DFT results

formula  space group  functional  remark  result
HfTaFe4  F-43m  r²SCAN  -  largest atomic moment 2.39 μB; magnetisation 1.04 T; size of the spin polarisation at Fermi level 2 %; lead of parallel spins over the best other order 147 meV per magnetic atom
Bi2OCl3F  P-1  r²SCAN  -  energy of formation -1.50 eV per atom
Gd3Co13Ni2  P6/mmm  r²SCAN  -  energy of formation -0.09 eV per atom
DyNiGa  Pnma  PBE  4f moments left out  net moment 0.00 μB per atom
Cs2RbAu3  P-3m1  HSE06  -  calculated band gap 2.52 eV
TaTeCl  P31m  r2SCAN+rVV10  -  density 7.48 g/cm³; cohesive energy 4.81 eV/atom
LaNiReO6  P21/m  PBEsol  -  calculated least direct gap 1.14 eV
EuBi3O4Cl3  I4mm  r2SCAN+rVV10  -  shear modulus 32.7 GPa; Young's modulus 84 GPa
TaS4I  P2/m  r2SCAN+rVV10  -  net moment 0.00 μB per atom
Ni(OH)2  Pmn21  a study of an altermagnet's splitting in HSE06 (with r2SCAN's k-mesh correction)  from a coarse k-mesh  mean altermagnetic splitting in HSE06 0.082 eV
Ca3V2O8  R-3m  r²SCAN  -  volume 12.8 Å³ per atom
Pb2MgF6  P-3m1  HSE06  -  volume 13.3 Å³ per atom